{"compound": "monoclinic ordered Al2Se1.5S1.5", "space_group": "Cm", "method": "r²SCAN+D3(BJ)", "shortest distance from S to its first shell of neighbours [Å]": 2.201, "longest distance from S to its first shell of neighbours [Å]": 2.371}
{"compound": "NaIr3B", "space_group": "P6/mmm", "method": "DFT (LDA)", "density of states within about 0.2 eV of the Fermi level [states/eV per atom]": 0.867}
{"compound": "Hg2Zn2STe3", "space_group": "Pm", "system": "at 2 GPa", "method": "mBJ", "computed smallest direct gap [eV]": 0.433}
{"compound": "CaNi2GaSi", "space_group": "I4mm", "method": "PBEsol+DMFT", "computed band gap [eV]": 0.00}